Computed values

alpha-cristobalite SiO2 in P43212, (100) surface, 5.0 Å film by r2SCAN+D3(BJ) -> electron affinity χ 2.45 eV [experiment: SiO2 (amorphous): electron affinity 0.9 eV (298 K)]
SnSi5 in Imm2, (010) surface, 11.9 Å film, hydrogen-capped by r2SCAN+rVV10 -> electron affinity χ 3.62 eV
tetragonal thorium oxysulfide in P4/nmm, (100) facet, 5.9 Å thick by TPSS -> electron affinity χ 2.75 eV
24H-CdI2 in P3m1, sheet, 1 layer by PBE+D3(BJ) -> electron affinity χ 3.85 eV
monoclinic GST in Cm, (010) facet, 6.0 Å thick by revPBE -> electron affinity χ 3.62 eV
zinc-blende cadmium sulfide in F$\bar{4}$3m, (110) facet, 12.4 Å thick by DFT (r2SCAN) -> electron affinity χ 4.34 eV [experiment: CdS (P63mc): electron affinity 4.5 eV]
trigonal ZnCd$_{2}$MgO$_{4}$ in P3m1, (11$\bar{2}$0) facet, 8.5 Å thick by DFT (PBEsol) -> electron affinity χ 4.76 eV
orthorhombic ordered Ge$_{0.5}$Si$_{0.5}$O$_{2}$ in Cmmm, (010) facet, 6.1 Å thick by DFT (PBE) -> electron affinity χ 5.91 eV
orthorhombic CSi$_{2}$ in Imma, (110) facet, 5.1 Å thick by DFT (PBEsol) -> electron affinity χ 4.21 eV
tetragonal silver gallium telluride in I$\bar{4}$2d, (110) facet, 4.4 Å thick by DFT (PBEsol) -> electron affinity χ 3.77 eV
ZrSiC2 in R3m, (11-20) surface, 9.9 Å film by DFT (PBEsol) -> electron affinity χ 2.88 eV
rhombohedral SnSb$_{2}$Te$_{4}$ in R$\bar{3}$m, free-standing 2D crystal, 2 ML by rev-vdW-DF2 -> electron affinity χ 4.52 eV